First-principles data

[B3LYP-D4/C-PCM] first transition state in the aqueous cleavage of the Si-C bond of Si(OH)2F-CH2SiH3 (a cluster model of SiC or SiCO) by F⁻, 3 further explicit waters, etchant at 1 mol/L, associative path; at this point: Si-F forms: Si-C distance (bond to the leaving group) = 1.855 Å, magnitude of the imaginary frequency = 154 cm-1, Si-F distance (forming bond) = 2.333 Å, angle between the forming bond and the bond to the leaving group = 84 degrees
[DFT-r2SCAN] hydrogen interstitial defect in a-In-Ga-O, In/Ga = 1/2, simulation cell of 180 atoms, sample ID 3 (remark: a learned potential made the glass; not checked against measurements): mean energy over all O sites, relative to the most stable form found (charge +1) = 0.82 eV, standard deviation of the energy over all O sites (charge +1) = 0.40 eV
[DFT-r2SCAN] amorphous Ga-Zn-O with Ga:Zn = 1:5, O atom (neighbours Ga at 1.82 Å (which has 3 O), Zn at 1.93 Å (4 O), Zn at 2.09 Å (4 O); 2.88 Å from the defect) at an O vacancy (charge +1; the missing O was bonded to 1 Ga and 3 Zn; nearest metals Ga at 1.7 Å, Zn at 1.9 Å, Zn at 2.2 Å, Zn at 2.7 Å and Zn at 3.3 Å) (remark: not checked against measurements; a learned potential made the glass; the structure isn't a minimum in HSE06; this form is never the stable one in HSE06): isotropic ¹⁷O hyperfine coupling = -27.6 MHz, principal ¹⁷O hyperfine value (smallest in size) = -12.1 MHz, principal ¹⁷O hyperfine value (middle in size) = -12.4 MHz, principal ¹⁷O hyperfine value (largest in size) = -58.3 MHz
[ωB97M-V/SMD//B3LYP-D4] breaking of the Si-O bond in a cluster model of SiO₂, SiF₃-OSi(OH)₃, on reaction with HF in the aqueous phase, 3 extra explicit H2O, [etchant] = 1 M, associative pathway (remark: this method missed its lab check): electronic energy of the third intermediate relative to the separated reactants (adduct) = -74.6 kJ/mol, electronic energy of the fourth transition state relative to the separated reactants (Si-O breaks) = -52.5 kJ/mol, electronic energy of the product complex relative to the separated reactants = -67.2 kJ/mol
[DFT-PBEsol] wurtzite-structure Zn₀.₆₇Mg₀.₃₃O with 4.17% cation-site occupancy by cerium and 4.17% charge-compensating metal-site vacancies, no applied stress, one SQS realization with cell contents Zn₂₈Mg₁₆Ce₂O₄₈ (remark: the same calculation in r2SCAN+rVV10 missed its lab check): optical permittivity perpendicular to c = 4.12, optical permittivity along c = 4.25
[r²SCAN+rVV10] T-phase (P42/nmc) Hf₀.₅Zr₀.₅O₂ (110) film with 2 layers of metal ions and vacuum on both sides, indexed on a 3.6 × 3.6 × 5.2 Å cell, Hf and Zr in alternate planes, in-plane lattice relaxed, with areas as cut, bare, held to its symmetry (remark: this method missed its lab check; the film left that phase as it relaxed, and what it became depends on the search): change from the bulk in the spacing between cation layers 1 and 2 (counted from the surface, mean of both faces) = 2.3 %
[transition-state theory on optB88-vdW//r²SCAN+rVV10] bare amorphous HfO₂ surface, MoO2Cl2 adsorbed on a full inhibitor layer of (dimethylamino)trimethylsilane (bound by SiMe3(NMe2) → SiC3H9* + C2H6N*; 0.8 per nm²), 1.19 nm² supercell, gas pressure 10 Pa (remark: not checked against measurements; one patch of a glass that a learned potential made; with estimated vibrations): log10 of the equilibrium fractional coverage by the intact molecule, ignoring reactions (400 °C) = -2.8
[transition-state theory on optB88-vdW//r²SCAN+rVV10] NH₂/NH-terminated amorphous Si₃N₄ (4.3 NH₂/nm², 4.3 NH/nm²), tricarbonyl(cycloheptatriene)molybdenum adsorbed, slab cell with a surface area of 1.16 nm² (remark: not checked against measurements; one patch of a glass that a learned potential made; the slab has a lower form): Arrhenius activation energy of molecular desorption (250 °C) = 0.89 eV, log10 of the rate constant of molecular desorption in s⁻¹ (150 °C) = 7.2, log10 of the rate constant of molecular desorption in s⁻¹ (250 °C) = 9.2, log10 of the rate constant of molecular desorption in s⁻¹ (350 °C) = 10.6, log10 of the rate constant of molecular desorption in s⁻¹ (450 °C) = 11.5
[r²SCAN-D4//ωB97X-D3(BJ)] the gas-phase dissociative electron attachment e⁻ + GeClBr → GeCl⁻ + Br (remark: not checked against measurements): thermochemical threshold energy at 0 K = 2.16 eV
[ωB97M-V//r²SCAN+rVV10] Si2Cl6 adsorbed on bare Ge(100), with buckled dimers (p(2×2)), coverage 0.78 per nm², reacted: split into Si2Cl5 (on Ge) and Cl (on Ge), 1 Si-Cl bond opened (remark: the same calculation in r2SCAN+rVV10 missed its lab check; other products may be lower): reactive adsorption energy from the gas (negative if exothermic) = -2.23 eV
[transition-state theory on r²SCAN+rVV10 (no better than guessing on published processes)] bare Mo(110) versus chlorinated monoclinic HfO2(-111), with 2.3 terminal Cl and 6.9 bridging Cl per nm², initial uptake of MoOCl4 with no inhibitor, precursor pressure at the surface 10 Pa (remark: this method missed its lab check on sticking probabilities; first steps on ideal surfaces, not a film's selectivity; the limits are for a further step that takes 1 s or no time; this approach missed its lab check on selectivity; uptake on Mo(110) may be too high): lower limit of log10 of the uptake rate on Mo(110) over that on chlorinated HfO2 (250 °C) = 9.2, lower limit of log10 of the uptake rate on Mo(110) over that on chlorinated HfO2 (400 °C) = 8.3, lower limit of log10 of the uptake rate on Mo(110) over that on chlorinated HfO2 (550 °C) = 7.7, upper limit of log10 of the uptake rate on Mo(110) over that on chlorinated HfO2 (250 °C) = 18.2, upper limit of log10 of the uptake rate on Mo(110) over that on chlorinated HfO2 (400 °C) = 18.0, upper limit of log10 of the uptake rate on Mo(110) over that on chlorinated HfO2 (550 °C) = 17.9
[DFT-r2SCAN] oxygen interstitial defect in a-Ga-Zn-O, Ga/Zn = 1/2, site whose relaxed q = 0 state is a peroxy group, bonds in Å: first O to Ga 1.95, Zn 2.07 and Zn 2.25, second O to Zn 2.07 and 2.09 (remark: a learned potential made the glass; not checked against measurements, and a related check on crystals missed; the RPA puts such levels lower in energy; one site in one model): transition level below conduction band (0/-2) = 1.23 eV
[PBE0-D3(BJ)//ωB97X-D3(BJ)] e + AsO₂ → O + AsO+ + 2e (dissociative ionization, gas phase) (remark: not checked against measurements): thermochemical threshold energy at 0 K = 12.10 eV
[DD-PBE0 on HSE06 geometries] Si₂N₂O (disilicon dinitride oxide) [Cmc2₁], point defect Ti(Si), charge -2, spin 1, about C1 symmetry, nucleus: Si with 3 N at 1.64 to 1.76 Å and 1 O at 1.65 Å, 2.98 Å from the atom with the most spin, mean of 2 alike (remark: this charge is never the stable one; the ground state is unsure): net spin on the atom (in its Voronoi cell) = 0.018 electrons
[r²SCAN+rVV10] SiH₂ on clean W(110), molecular adsorbate, areal density 0.88 nm⁻² (remark: at best metastable, as a reacted form is lower in r2SCAN+rVV10): shortest bond from adsorbate Si to surface W = 2.46 Å, shortest bond from adsorbate H to surface W = 1.81 Å, largest change in Si-H bond length on adsorption = 0.211 Å
[DFT-r2SCAN] ZnO (zinc oxide), Znᵢ–N(O) center, charge state +1 (remark: such values missed their lab check, which had only other elements): initial-state Zn 2p binding-energy shift from the perfect crystal (one atom 3.0 Å from the defect's centre) = 0.93 eV, initial-state Zn 2p binding-energy shift from the perfect crystal (one atom 3.7 Å from the defect's centre, the lower in value of 2 sorts there) = 0.55 eV, initial-state Zn 2p binding-energy shift from the perfect crystal (one atom 3.7 Å from the defect's centre, the higher in value of 2 sorts there) = 0.61 eV, initial-state Zn 2p binding-energy shift from the perfect crystal (one atom 3.8 Å from the defect's centre) = 0.68 eV
[harmonic transition-state theory on r²SCAN+rVV10//rev-vdW-DF2] the reaction C2H5* + O* → CH3CH* + OH* on Co(0001) (remark: the same calculation in rev-vdW-DF2 missed its lab check on barriers): log10 of the forward rate constant in s⁻¹ (200 °C, per site at unit coverages) = 1.2, log10 of the forward rate constant in s⁻¹ (300 °C, per site at unit coverages) = 3.3, log10 of the forward rate constant in s⁻¹ (400 °C, per site at unit coverages) = 4.9, log10 of the backward rate constant in s⁻¹ (300 °C, per site at unit coverages) = 4.9
[PBEsol + Boltzmann transport with a constant mean free path] CuScSi [Pnma], r²SCAN geometry, b < a < c setting (remark: the same calculation in r2SCAN missed its lab check): apparent carrier density from the size of the mean Hall coefficient at 295 K = 1.33 ×10²² cm⁻³, Hall mobility at 295 K per nm of mean free path = 1.57 cm²/(V s)
[DFT-r2SCAN] zinc blende Al0.67Sc0.33N with Ca on 2.08% of the cation sites and Hf on 2.08% of the cation sites, stress-free, one quasi-random Al30Sc16HfCaN48 cell (remark: the same calculation in HSE06 missed its lab check): calculated band gap (counting any defect levels) = 2.72 eV
[optB88-vdW//rev-vdW-DF2] reaction N2H4* → 2 NH2* on Ir(111) precovered with 1.2 (MeCp) per nm², lateral cell area: 1.61 nm² (remark: the same calculation in rev-vdW-DF2 missed its lab check on clean surfaces' barriers; any barrier to entering the layer is left out): energy of the transition state relative to the gas-phase reactant = -1.11 eV
[transition-state theory on rev-vdW-DF2//r²SCAN+rVV10] amorphous SiO₂ surface bearing 4.1 Si-CH₃ groups per square nanometer, etch step (*O)3Si(CH3) + HF(g) + H2O(g) → (*O)2SiF(CH3) + *OH + H2O(g) (HF breaking the Si-O back bond, with H2O as the proton's relay), Si center with bond distances of 1.61, 1.64 and 1.66 Å to O and 1.84 Å to C before reaction, 1.66 Å bond cleaved, 1.45 nm² simulation cell (remark: r2SCAN+rVV10 missed its lab check on barriers; may include the release of crowding strain; one patch of a glass that a learned potential made; one site of one small amorphous model): log10 of the rate constant of crossing the barrier in s⁻¹ (from the adsorbed state, 25 °C) = -4.8, log10 of the rate constant of crossing the barrier in s⁻¹ (from the adsorbed state, 250 °C) = 1.6, log10 of the rate constant of crossing the barrier in s⁻¹ (from the adsorbed state, 600 °C) = 5.0
[rev-vdW-DF2] SiH₃CH₃(ads) → SiH₂CH₃(ads) + H(ads) on Si-terminated tetragonal WSi₂(112) (remark: not checked against measurements): reaction energy (each species adsorbed separately) = -1.17 eV
[ωB97M-V/C-PCM//B3LYP-D4] aqueous acid attack by H₃O⁺ on cluster-modeled low-k organosilicate (SiF₃-CH₃) with hydrolytic Si-C bond rupture, no further explicit waters, etchant at 1 mol/L, direct path with no adduct (remark: this method missed its lab check; with so few waters the separated reactants lie too high, so the etchant seems too reactive): Gibbs energy of the reactant complex relative to the separated reactants (25 °C) = 24.6 kJ/mol, Gibbs energy of the transition state relative to the separated reactants (Si-O forms, Si-C breaks and H transfer, 25 °C) = 178.9 kJ/mol, Gibbs energy of the product complex relative to the separated reactants (25 °C) = 33.3 kJ/mol
[transition-state theory on HSE06-D3(BJ)//r²SCAN+rVV10] amorphous InGaZnO₄ surface bearing 6.9 OH groups per nm², MoO2Cl2 adsorbed on a full inhibitor layer of aniline (bound by aniline + OH* → C6H6N* + H2O; 4.3 per nm²), 1.16 nm² supercell, gas pressure 10 Pa (remark: not checked against measurements; one patch of a glass that a learned potential made; the slab has a lower form; with estimated vibrations): log10 of the equilibrium fractional coverage by the intact molecule, ignoring reactions (400 °C) = -7.9
[rev-vdW-DF2] SiHI(ads) → SiH(ads) + I(ads) on Si-terminated tetragonal MoSi₂(112) (remark: not checked against measurements; the surface itself rearranges): reaction energy (each species adsorbed separately) = -0.33 eV
[r²SCAN with HSE06 band edges] B-tantala, point defect Asᵢ (remark: a lower state may be missing; the host's gap is unsure): transition level above valence band (+3/-1) = 3.60 eV, transition level below conduction band (+3/-1) = 1.14 eV
[optB88-vdW on rev-vdW-DF2 geometries] clean ruthenium (0001) surface, ordered monolayer of the thiol C7H8S (R-SH → RS* + ½ H2, R = benzyl), 3.17 × 10¹⁴ molecules/cm², 1 per cell (remark: not checked against measurements): reaction energy per molecule (from the uncoated surface and the gas, negative if favourable) = -2.65 eV
[HSE06 + transition-state theory with r²SCAN prefactors] O-site vacancy in amorphous quaternary In–Ga–Zn–O, In:Ga:Zn = 3:2:1, simulation cell of 174 atoms, sample ID 4 (remark: a learned potential made the glass; not checked against measurements; corrected for the glass's own relaxation; a lower path may be missing): activation energy of the defect's diffusivity (charge +2, 100 to 400 °C) = 1.58 eV, log10 of the diffusivity's Arrhenius prefactor in cm²/s (charge +2, 100 to 400 °C) = -1.1
[ωB97M-V//ωB97X-D3(BJ)] gaseous Si(NMe2)3(OH), name: tris(dimethylamino)(hydroxy)silane (remark: not checked against measurements): vertical ionization energy = 8.01 eV, adiabatic ionization energy = 7.33 eV
[DFT-r2SCAN] amorphous In-Ga-Zn oxide (In:Ga:Zn = 1:4:1), Ga atom (bonded to 4 O; 3.80 Å from the defect) at an O vacancy (charge 0; the missing O was bonded to 1 In and 1 Ga; nearest metals Ga at 1.6 Å, In at 1.7 Å, Ga at 2.8 Å, Zn at 3.0 Å and Ga at 3.7 Å) (remark: not checked against measurements; a learned potential made the glass; with the core hole its sign may differ): initial-state Ga 1s binding-energy shift (relative to its element's mean in the defect-free film) = -0.03 eV, initial-state Ga 1s binding-energy shift (relative to the same atom without the defect) = 0.01 eV
[harmonic transition-state theory on rev-vdW-DF2] the reaction H2O* + O* → 2 OH* on Si-terminated NbSi2(10-12) (remark: this method missed its lab check on barriers; the surface itself rearranges): log10 of the forward rate constant in s⁻¹ (200 °C, per site at unit coverages) = 10.9, log10 of the forward rate constant in s⁻¹ (300 °C, per site at unit coverages) = 10.9, log10 of the forward rate constant in s⁻¹ (400 °C, per site at unit coverages) = 10.9
[DFT-HSE06] wurtzite GaN [P63mc], Fe on Ga's site next to interstitial H, charge +1, spin 5/2, about C3v symmetry, nucleus: Ga with 4 N at 1.90 to 2.01 Å and 1 Fe at 2.65 Å, 2.65 Å from the atom with the most spin, mean of 3 alike (remark: the isotropic part lacks core polarization): isotropic ⁶⁹Ga hyperfine coupling a = 1.17 MHz, axial ⁶⁹Ga hyperfine coupling b (A∥ = a + 2b) = 0.78 MHz